compound	space group	theory	mean atoms-in-molecules (AIM) basin volume for Li [Å³]	mean atoms-in-molecules (AIM) basin volume for Sb [Å³]	mean atoms-in-molecules (AIM) basin volume for At [Å³]
monoclinic LiSbAt$_4$	C2/m	r2SCAN+rVV10	4.3	25.1	50.7